Calculated properties

[rev-vdW-DF2//r2SCAN+rVV10] pristine Ru(0001), reaction [C4H11O3P]* + Ru(PhEt)(Et-chd) → [C4H11O3P]Ru(PhEt)* + Et-chd (Ru(PhEt)(Et-chd) = (1-ethyl-1,4-cyclohexadiene)(ethylbenzene)ruthenium) at a full inhibitor layer of butylphosphonic acid (bound by BuPO3H2 → PC4H10O3* + ½ H2; 5.7 per nm²), 1.57 nm² periodic slab model (remark: not checked against measurements; from a constrained structure, not a true saddle; its electronic state is in doubt; the reference layer relaxed to a lower form): E_TS relative to the separated reactants = 6.49 eV
[rev-vdW-DF2//r2SCAN+rVV10] fluorinated β-Ga2O3(010) with 11.6 F/nm², ligand transfer F* + Al(CH3)3 → CH3* + AlF(CH3)2, which hands CH3 to a top Ga atom (originally bonded to 3 F and 2 O), in-plane supercell area: 1.37 nm2 (remark: r2SCAN+rVV10 missed its lab check on barriers; the saddle may be that of another motion; the surface is metastable, as it has a lower form): transition state energy with respect to the separated reactants = -1.99 eV, E_a,rev (from the adsorbed products) = 0.61 eV, overall barrier height with desorption, max(E_j − E_i) for state j after state i = 1.26 eV
[PBE0-D3(BJ) on r2SCAN+rVV10 geometries] amorphous SiCN:H dielectric whose H atomic fraction is 39% (represented by Si36N22C28H54), reaction Si-CH3 + NH3 → Si-NH2 + CH4 of one molecule with one Si-CH3 bond, on average for 3 bonds taken as representative (remark: barely checked against measurements; the glass is a bond-switching model; probably about 0.2 eV too low, to judge by coupled cluster on molecules): saddle-point energy (isolated molecule + pristine glass taken as zero) = 2.17 eV
[optB88-vdW//r2SCAN+rVV10] bare (100) face of TiN, reaction WF6 → WF6* (between the inhibitors) at a full inhibitor layer of acetylacetone (enol) (bound by Hacac → C5H7O2* + ½ H2; 3.4 per nm²), less one molecule per cell,, 1.78 nm² periodic slab model (remark: not checked against measurements; the top may be a constrained point on the way into the layer): E_TS relative to the separated reactants = -0.82 eV